Simulation summary

CaZrRh₂ (P4/mmm) by DFT (r2SCAN) (remark: metallic, and in good metals electrons carry most of the heat) -> K/G 2.57, v_l 4.70 km/s, S-wave velocity V_S 2.38 km/s, mean sound speed 2.67 km/s, characteristic Debye temperature Θ 298 K, κ_L,min 0.74 W/m-K
Mg₆Ga₂N (Fm-3m) by DFT (r2SCAN) -> real permittivity ε′ at 633 nm -1.0, imaginary permittivity ε″ at 633 nm 13
CaBi (P4/mmm) by r²SCAN+rVV10 -> volume per atom 30.2 Å3/atom
SrAg₆Sb₂ (P4/mmm) by DFT (r2SCAN) -> reflectance at a wavelength of 450 nm 47 %, reflectance at a wavelength of 550 nm 46 %, reflectance at a wavelength of 633 nm 42 %, reflectance at a wavelength of 650 nm 43 %